Simulation summary

crystal, symmetry, case, theory, density of states within about 0.4 eV of the Fermi level [states/eV per atom]
Sn2SiGeSe8, P-1, -, GGA-PBEsol, 0.249
CSi₄, C2/m, -, RPBE, 0.310
Sn3Ge, P-4m2, under -1.6% of biaxial strain in the (001) plane, GGA-PBE, 0.109
PdZrWS6, Cm, "Cl substituting for S (site 3 of 6), 1 in 18", GGA-PBE, 0.201